First-principles data

formula & symmetry & method & result \\
\hline
Cs2HfF6 & Fm-3m & an optimally tuned hybrid (PBE-based, with a spin-orbit correction) & theoretical difference between the minimum direct gap and the fundamental gap with the optimally tuned hybrid functional 0.01 eV \\
Mg2FeH5 & I4/mmm & an optimally tuned hybrid (PBE-based) & theoretical difference between the minimum direct gap and the fundamental gap with the optimally tuned hybrid functional 0.00 eV; optimally tuned α_SR 15.2 %; spatial spread of the Wannier orbital on which the hybrid functional is tuned 2.60 Å² \\
pre-perovskite PbTiO3 & - & an optimally tuned hybrid (PBE-based, with a spin-orbit correction) & theoretical difference between the minimum direct gap and the fundamental gap with the optimally tuned hybrid functional 0.00 eV \\
SrLuScO4 & Cmc21 & an optimally tuned hybrid (PBE-based, with a spin-orbit correction) & theoretical difference between the minimum direct gap and the fundamental gap with the optimally tuned hybrid functional 0.11 eV \\
Ca(NH2)2 & I41/amd & an optimally tuned hybrid (PBE-based) & theoretical difference between the minimum direct gap and the fundamental gap with the optimally tuned hybrid functional 0.18 eV; optimally tuned α_SR 36.9 %; spatial spread of the Wannier orbital on which the hybrid functional is tuned 1.40 Å² \\
MgGa2S4 & I-4 & an optimally tuned hybrid (PBE-based, with a spin-orbit correction) & theoretical difference between the minimum direct gap and the fundamental gap with the optimally tuned hybrid functional 0.00 eV \\
GaSbO4 & I41md & an optimally tuned hybrid (PBE-based, with a spin-orbit correction) & theoretical difference between the minimum direct gap and the fundamental gap with the optimally tuned hybrid functional 0.00 eV \\
RbLiMoO4 & P63 & an optimally tuned hybrid (PBE-based, with a spin-orbit correction) & theoretical difference between the minimum direct gap and the fundamental gap with the optimally tuned hybrid functional 0.03 eV \\